First-principles data

Compound, Symmetry, System, Functional, Remark, Result
MgCdSSe, No. 25, -, revPBE, -, bulk modulus B 45 GPa
hafnium niobium molybdenum nitride Hf3Nb2Mo3N8, No. 6, -, GGA-PBEsol, -, theoretical bandgap 0.00 eV
calcium zirconium lead oxide Ca2ZrPbO6, No. 123, -, GGA-PBEsol, -, mean atomic volume 14.4 Å³/atom
vanadium titanium germanide V3Ti2Ge3, No. 193, on the lattice of Hf3Ti2Ge3, GGA-PBEsol, -, magnetization M 0.34 μB/atom
K5AgTe3, P-62m, -, DFT-LDA, doubtful: it includes the strain energy of another functional's geometry, enthalpy of formation -0.81 eV/atom
FeBC, No. 186, -, GGA-PBE, doubtful, lattice constant c 7.522 Å; mean Fe-site bond distance (CN = 14) 2.456 Å
Mo4S5Se3, No. 156, +1% biaxial strain in the (0001) plane, HSE06@PBE, -, theoretical bandgap 0.88 eV
yttrium lead tantalum oxide YPb2TaO6, No. 38, "+4.5% uniaxial strain along [010], other dimensions held", PET-OMAD-S (machine-learned potential), -, softest optical mode frequency at q = 0 (negative if unstable) 39.74 cm^-1